DFT results

With r²SCAN, we obtain for Na at an interstitial site (Na_{i}) in Fe3Al2Si3 [P-1, #2] (remark: with one Al atom pushed out of its site) a voltage on addition of one Na atom of -4.73 V and a relaxation volume of one Na interstitial of 21.1 Å3.
Calculations on Y9Ga5S21 [P63, #173] with HSE06 yield a theoretical direct band gap of 2.40 eV and a theoretical band gap including spin-orbit coupling of 2.36 eV.
With r²SCAN (on a learned potential's structures, which DFT didn't relax again where its forces were small, with any size correction from that potential's own relaxations), we obtain for MgZn4O5 [P3m1] (remark: here with no correction for the supercell's size) an interstitial H migration barrier along the lowest-energy path of 0.643 eV.
Calculations on Mg5Te4S [I-4m2, #119] with G₀W₀@r²SCAN, before the exciton yield a theoretical QP gap Eg (G₀W₀, no e–h interaction) of 3.93 eV.
With HSE06, we obtain for LiAg23S8F8 [P1] a theoretical direct band gap of 1.63 eV.
With HSE06, we obtain for Cs3AgSe2 [R-3c, #167] a theoretical VBM–CBM gap of 2.8 eV.
Calculations on Y6RuZn5 [Cmmm] with r²SCAN yield a ρ of 6.04 g cm⁻³, an energy relative to the most stable decomposition products of -13 meV per atom, an E_coh of 3.60 eV/atom and a N(EF) of 0.59 per eV per atom.
With PBEsol, we obtain for ZrRuSb [F-43m] a volume of 21 Å³ per atom.